Crystal & Space group & Case & Theory & Remark & Result & lab value \\
\hline
tetragonal LaZnPO(1 0 0) surface & #129 & 8.0-Å-thick slab & DFT (PBEsol) & - & computed band gap 1.24 eV & bulk LaZnPO (P4/nmm): band gap = 1.5 eV (approximate) \\
tetragonal CrCo$_5$As & #123 & - & WC & doubtful & density of states within about 0.4 eV of the Fermi level 1.050 states/eV per atom; spin polarisation near the Fermi level -46.38 %; largest spin moment on one atom 1.147 μB & - \\
rhombohedral CoCu$_4$ & #166 & - & r2SCAN meta-GGA & - & formation energy 0.05 eV/atom & - \\
monoclinic NbPtS$_2$Se$_2$ & #6 & ultrathin sheet, number of layers: 2 & HSEsol & doubtful & work function 5.17 eV & - \\
MgSc3In2 & P-3m1 & (10-10) surface, 4.3 Å film & HISS & - & computed band gap 0.00 eV & - \\
NbVF6 & Fm-3m & neutral F interstitial, 32-atom cell & r2SCAN meta-GGA & not the ground state & net spin moment of the cell 9 μB; largest spin moment on one atom 2.305 μB & - \\
monoclinic Pt$_2$AuAg$_8$(0 0 1) surface & #12 & 18.3-Å-thick slab & HSEsol & - & work function 4.46 eV & - \\
trigonal AlTaC$_2$ & #156 & Ga on the Al site, 1-in-9 replacement & HSE06 hybrid DFT & - & density of states within about 0.4 eV of the Fermi level 0.054 states/eV per atom & - \\
ZrNi2Si2 & I4/mmm & Au substituting for Si, 1 in 10 & DFT (PBEsol) & - & lattice constant a 3.754 Å; lattice constant c 9.735 Å; mean distance from the doped site to its 5 nearest neighbours 2.455 Å; change in volume per atom 2.301 % & - \\
tetragonal Zr$_5$C$_2$N$_3$ & #139 & neutral N vacancy defect (site 2 of 2), 50 atoms per supercell & r2SCAN meta-GGA & - & density of states within about 0.4 eV of the Fermi level 0.274 states/eV per atom & - \\
monoclinic Zr$_3$MoC$_2$N$_2$(0 1 0) surface & #8 & 6.4-Å-thick slab & SevenNet-l3i5 (machine-learned potential) & - & surface energy 2.19 J/m2 & - \\
KAlTi2O6 & C2/c & - & HSE06 hybrid DFT & - & computed smallest direct gap 5.107 eV & - \\
PtPdZn4 & C2/m & (100) surface, 12.2 Å film & HISS & - & density of states within about 0.2 eV of the Fermi level 0.203 states/eV per atom & - \\
LaZnGa$_3$ & - & thin film exposing the (100) face, film thickness ~9 Å & r2SCAN meta-GGA & - & work function 4.14 eV & - \\
monoclinic MnFeCo$_3$NiPd$_2$ & #12 & - & DFT (PBEsol) & - & density 9.739 g/cm³; mean distance to the nearest neighbour 2.558 Å; lattice constant a 7.266 Å; lattice constant b 7.202 Å; lattice constant c 5.143 Å; β of the conventional cell 134.9 ° & - \\
monoclinic VMo$_2$(0 0 1) surface & #12 & 17.4-Å-thick slab & DFT (PBEsol) & - & work function 4.66 eV & - \\
monoclinic CaLa$_2$Se$_4$ & #10 & neutral interstitial H atom, 28 atoms per supercell & r2SCAN meta-GGA & - & computed widest gap near the Fermi level 1.768 eV; computed gap between filled and empty levels 0.000 eV & - \\
tetragonal ScPt$_5$P & #123 & neutral Sc-on-Pt antisite (11-fold site), 28 atoms per supercell & BEEF-vdW & - & density of states within about 0.4 eV of the Fermi level 0.328 states/eV per atom & - \\
hexagonal Ca$_2$Cu$_2$AsSb & #187 & neutral interstitial As, 24 atoms per supercell & r2SCAN meta-GGA & - & density of states within about 0.4 eV of the Fermi level 0.259 states/eV per atom & - \\
HMnCl$_3$ & - & ultrathin sheet & r2SCAN meta-GGA & - & largest spin moment on one atom 4.553 μB & - \\
orthorhombic MgB$_4$ & #62 & Be on the Mg site, 1-in-8 replacement & r2SCAN meta-GGA & - & lattice constant a 5.506 Å; lattice constant b 4.379 Å; lattice constant c 7.272 Å; mean distance from the doped site to its 5 nearest neighbours 2.265 Å; change in volume per atom -1.287 % & - \\
rhombohedral Na$_2$CdSnCl$_6$ & #146 & neutral interstitial Cu atom, 30 atoms per supercell & DFT-LDA & - & computed widest gap near the Fermi level 1.230 eV; computed gap between filled and empty levels 0.000 eV & - \\
hexagonal LiBeAs & #186 & - & DFT (PBEsol) & - & formation energy -0.48 eV/atom & - \\
orthorhombic Zr$_5$Ge$_2$Sb & #69 & neutral Zr-on-Ge antisite, 32-atom simulation cell, with respect to the elemental phases & HSE06 hybrid DFT & doubtful: it includes the strain energy of another functional's geometry & formation energy 3.47 eV & - \\
tetragonal InAl$_4$PSb$_4$(1 0 0) surface & #82 & 4.8-Å-thick slab & r2SCAN meta-GGA & - & surface energy 0.98 J/m2 & - \\
orthorhombic LaAlO$_3$ & #74 & Ge on the Al site, dopant: Ge, 25% & HSE06 hybrid DFT & - & computed widest gap near the Fermi level 4.840 eV; computed gap between filled and empty levels 0.000 eV & undoped LaAlO3 (perovskite): band gap = 5.6 eV (d-state bandgap) \\
triclinic Pb$_2$STe & #2 & neutral Te-on-Pb antisite (next to 2 S and 4 Te), 32-atom simulation cell, with respect to the elemental phases & r2SCAN+rVV10+SOC & doubtful: it includes the strain energy of another functional's geometry & formation energy 1.32 eV & - \\
rhombohedral CrGa$_2$AlO$_6$ & #146 & Ni on the Cr site, 1-in-4 replacement & r2SCAN meta-GGA & - & net spin moment of the cell 10 μB; largest spin moment on one atom 2.446 μB & - \\
BaAgI3 & C2/m & (001) surface, 20.3 Å film & r2SCAN meta-GGA & - & electron affinity 2.23 eV & - \\
BaSnBi2 & Cmcm & - & HSE06 hybrid DFT & doubtful: it includes the strain energy of another functional's geometry & formation energy -0.45 eV/atom & - \\
rhombohedral La$_2$CoRhO$_6$(11$\bar{2}$0) surface & #148 & 5.6-Å-thick slab & r2SCAN meta-GGA & - & ionization potential 4.89 eV & - \\
tetragonal MgTiRhPt & #111 & - & DFT (PBEsol) & - & volume 14.9 Å³/atom & - \\